Task: estimate the DD-r2SCANH result for RbY₂TlS₄ (P-6m2, no. 187) (constrained to the RbY₂TlSe₄ lattice).
Answer: calculated minimum direct band gap 4.000 eV

Q: What does r²SCAN give for LaScNb₂O₈ (I-4, no. 82)?
A: The calculated minimum direct band gap is 4.014 eV.

Q: What does rVV10 give for MnTe2 (P-3m1) (on the lattice of VTe2)?
A: The mean nearest-neighbour distance is 2.694 Å and the average distance from the Mn site to its 6 nearest neighbors is 2.694 Å.

Q: What does GGA-PBEsol give for Zn3Ga2Se6 (R3) (remark: without LO-TO splitting)?
A: The ω_max(Γ) is 249 cm^-1.